First-principles data

Within optB88-vdW, Ga substituting for Al (next to 6 Al, 2 Pt and 6 Ru) in Ru3PtAl4 in Pmmm (1 in 16) (remark: doubtful: it includes the strain energy of another functional's geometry) is found to have a substitutional energy of 0.9 eV.